Computed values

4H-SiC in P63mc, B on C's site next to B on C's site, 4H polytype, charge -1, spin 1/2, on the quasi-cubic site of C and the quasi-cubic site of C, about Cs symmetry, nucleus: C with 4 Si at 1.88 to 1.91 Å, 3.1 Å from the atom with the most spin, mean of 2 alike by HSE06 hybrid DFT → isotropic ¹³C hyperfine coupling a 17.5 MHz, axial ¹³C hyperfine coupling b (A∥ = a + 2b) 4.81 MHz, net spin on the atom (in its Voronoi cell) 0.046 electrons, net s spin on the atom (in its PAW sphere) 0.003 electrons, net p spin on the atom (in its PAW sphere) 0.025 electrons